PBEsol on HSE06 geometries predicts that Li on Ga's site next to Ti on Ga's site in beta-Ga2O3 (C2/m) (charge +1, spin 1, on the Ga site with 4 O at a mean 1.84 Å and the Ga site with 6 O at a mean 2.00 Å, about C1 symmetry) has a total spin population on the Ga atoms of -0.03 electrons, a total spin population on the Li atoms of -0.01 electrons, a total spin population on the O atoms of 2.04 electrons and a total spin population on the Ti atoms of 0.00 electrons.
DD-PBE0 on HSE06 geometries predicts that the Li–Mn complex (Liᵢ–Mn_Ga) in gallium nitride (charge state 0, total spin 5/2, point group approx. Cs) has a total spin population on the Ga atoms of 0.12 electrons, a total spin population on the Li atoms of 0.04 electrons, a total spin population on the Mn atoms of 4.49 electrons and a total spin population on the N atoms of 0.35 electrons.